Calculated properties

Crystal; Space group; Case; Theory; Remark; Result
PSG with a 1:8 P:Si atomic ratio (modeled as Si32P4O74); -; reaction Si-O + H2S → Si-SH + H-O of one molecule with one Si-O bond, at one 1.63 Å bond picked for a low product, with the attacked Si bonded to 4 O, and the leaving O to 2 Si at an angle of 137° to the bond; rev-vdW-DF2 on r2SCAN+rVV10 geometries; "not checked against measurements; the glass is a bond-switching model"; energy of the pre-reaction complex relative to the gas-phase molecule and the bare glass -0.42 eV
Ru(MeCp)2 adsorbed on Ru(0001) precovered with 7.5 CO per nm²; -; 1.59 nm² cell; rev-vdW-DF2; -; "minimum adsorbate–surface H–Ru distance 2.01 Å; minimum adsorbate–surface C–Ru distance 2.38 Å; maximum Ru–C bond distance in the adsorbate 2.23 Å; max. C-C bond length (adsorbate) 1.49 Å"
amorphous In-Ga-Zn oxide (In:Ga:Zn = 2:1:1); -; In atom (bonded to 6 O at 2.16 to 2.36 Å), defect-free, quenched sample 8; HSE06 on r2SCAN geometries; "such values missed their lab check, which had only other elements; a learned potential made the glass"; nuclear quadrupole interaction constant C_Q(¹¹⁵In) -178 MHz
a-InGaZnO4 surface, OH coverage 6.9 nm⁻²; -; "reaction O-MoF5* + H2O → O-MoF4(OH)* + HF (co-reactant's ligand exchange; following O-H* + MoF6 → O-MoF5* + HF; the grafted Mo is bonded to one O and one OH of the surface), 1.16 nm² cell"; transition-state theory on HSE06-D3(BJ)//r2SCAN+rVV10; "r2SCAN+rVV10 missed its lab check on barriers; a higher saddle may lie on the way; one patch of a glass that a learned potential made; the products lie above the transition state; the saddle may be that of another motion"; "log10 of the rate coefficient in s⁻¹ for crossing the barrier out of the adsorbed state at 100 °C 7.4; log10 of the rate coefficient in s⁻¹ for crossing the barrier out of the adsorbed state at 200 °C 8.7; log10 of the rate coefficient in s⁻¹ for crossing the barrier out of the adsorbed state at 300 °C 9.6; log10 of the rate coefficient in s⁻¹ for crossing the barrier out of the adsorbed state at 400 °C 10.2"
monoclinic ZrO2; P21/c; Mn on Zr's site, charge 0, spin 3/2, about C1 symmetry, nucleus: O with 1 Mn at 1.93 Å and 2 Zr at 2.18 to 2.21 Å, 1.93 Å from the atom with the most spin; r2SCAN on HSE06 geometries; -; "¹⁷O quadrupolar coupling constant C_Q -5.38 MHz; spin-up minus spin-down electron count in the atom's Voronoi cell 0.015 electrons"
RuTi; Pm-3m; vacancy-assisted Sc migration, on Ti's site, paired with a vacancy of Ti; r2SCAN meta-GGA; -; "Bader charge on Sc in the most stable configuration 1.49 e; magnetic moment of Sc in the lowest-energy state 0 μ_B; relaxation volume in the lowest-energy state -2.3 Å^3; minimum Sc-Ru distance in the ground state 2.66 Å; minimum Sc-Ti distance in the ground state 3.07 Å"
reaction SiH2Cl2* → SiHCl2* + H* on Si-terminated IrSi(011) (axes b < a < c) precovered with 2.5 CH2CHCH2 per nm²; -; 1.57 nm² cell; harmonic transition-state theory on rev-vdW-DF2; this method missed its lab check on clean surfaces' barriers; "log10 k_f(200 °C) in s⁻¹ 4.8; log10 k_f(300 °C) in s⁻¹ 6.0; log10 k_f(400 °C) in s⁻¹ 6.9; common logarithm of the rate constant of the back reaction in s⁻¹ per site, at 300 °C and unit coverages -5.3; decadic logarithm of the reactive sticking coefficient at 300 °C in the absence of blocking by the layer -6.8"
zinc-blende SiGe; F-43m; Y_{Si} defect, an ordered alloy, charge 0, spin 1/2, about Cs symmetry; r2SCAN on HSE06 geometries; sensitive to the k-mesh; "integrated spin density summed over all Ge sites 0.65 electrons; integrated spin density summed over all Si sites 0.27 electrons; integrated spin density summed over all Y sites 0.08 electrons"